Calculated properties

hybrid DFT (HSE06) predicts that RuRh2Al3 (space group P4/mmm) has a V/N of 13 Å3/atom.